First-principles data

When RbNdSe2 (R-3m) is calculated with r2SCAN+rVV10 (remark: 4f moments left out), the net magnetic moment μ is 0.0 μ_B/atom. When tetragonal GdPtZn$_2$ (I4/mmm) is calculated with r2SCAN, the net magnetic moment μ is 0.0 μ_B/atom. We ran r2SCAN+U on tetragonal Na$_2$CaV$_2$O$_6$ (I4/mmm) and found that its net magnetic moment μ is 0.0 μ_B/atom. We ran PBE on orthorhombic CeTa$_4$B$_4$ (Pmmn) and found that its net magnetic moment μ is 0.0 μ_B/atom. When cubic Rb$_2$NaAuF$_6$ (Fm$\bar{3}$m) is calculated with r2SCAN, the net magnetic moment μ is 0.0 μ_B/atom. When tetragonal LiPt$_2$B$_2$ (I4/mmm) is calculated with r2SCAN, the net magnetic moment μ is 0.0 μ_B/atom. We ran r2SCAN on FeCr3S6 (P31m) (remark: the magnetic order is undecided) and found that its net magnetic moment μ is 0.4 μ_B/atom. We ran r2SCAN on NaGeTaO5 (C2/c) and found that its net magnetic moment μ is 0.0 μ_B/atom. When hexagonal Np$_2$Ir$_3$Pb (P6$_3$/mmc) is calculated with r2SCAN, the net magnetic moment μ is 0.0 μ_B/atom. We ran PBE on rhombohedral Pd$_2$O$_3$ (R$\bar{3}$c) and found that its net magnetic moment μ is 0.0 μ_B/atom. We ran r2SCAN on half-Heusler ZrIrAs and found that its net magnetic moment μ is 0.0 μ_B/atom. When tetragonal ScAlSi (I4$_1$md) is calculated with r2SCAN, the net magnetic moment μ is 0.0 μ_B/atom. When BaCu6O8 (Fm-3m) is calculated with r2SCAN (remark: the magnetic order is undecided), the net magnetic moment μ is 0.0 μ_B/atom. When monoclinic Li$_4$Ni$_3$SnO$_8$ (C2/m) is calculated with r2SCAN+U, the net magnetic moment μ is 0.2 μ_B/atom. We ran r2SCAN+rVV10 on orthorhombic KNaS (Pnma) and found that its net magnetic moment μ is 0.0 μ_B/atom. When triclinic K$_4$CuO$_4$ (P$\bar{1}$) is calculated with r2SCAN, the net magnetic moment μ is 0.0 μ_B/atom.